When Ti4C3Bi in R-3m is calculated with PBEsol, the formation energy is -0.75 eV/atom.
When FeCo6Ge in P-6m2, No. 187 is calculated with PBEsol, the formation energy is -0.04 eV/atom.
When IrPt4Al5 in P4/mmm is calculated with HSE06, the formation energy is -1.10 eV/atom.
We ran PBEsol on MgGaB4 in P6/mmm and found that its formation energy is 0.08 eV/atom.
We ran AM05 on Pd4Al in I4/m, No. 87 (remark: doubtful: it includes the strain energy of another functional's geometry) and found that its formation energy is -0.51 eV/atom.
We ran PBEsol on CoPd7B4 in Amm2 and found that its formation energy is -0.13 eV/atom.
When CdSr2O3 in C2/c, No. 15 is calculated with r²SCAN, the formation energy is -2.39 eV/atom.
We ran HSE06 on Rb3AgH4 in Imm2, No. 44 and found that its formation energy is -0.09 eV/atom.
When Pb2P2O5 in Immm, No. 71 is calculated with r²SCAN, the formation energy is -1.11 eV/atom.
We ran TM on La2InGa in P4/mmm, No. 123 (remark: doubtful: it includes the strain energy of another functional's geometry) and found that its formation energy is -0.58 eV/atom.
We ran rSCAN on PtPdGeSi in P4mm, No. 99 and found that its formation energy is -0.40 eV/atom.
We ran PBEsol on VMo2Mn6Si3 in C2/m, No. 12 and found that its formation energy is -0.39 eV/atom.
When AuAlTiSe4 in I-4, No. 82 is calculated with LDA, the formation energy is -0.62 eV/atom.
We ran PET-OMat-S (machine-learned potential) on GdAlH6 in R-3m, No. 166 and found that its formation energy is -0.32 eV/atom.
When Ti2AlRuN4 in P-6m2, No. 187 is calculated with r²SCAN, the formation energy is -0.83 eV/atom.
When MgGe2ZnO4 in Pmm2, No. 25 is calculated with HSE06+D3(BJ) (remark: doubtful: it includes the strain energy of another functional's geometry), the formation energy is -1.38 eV/atom.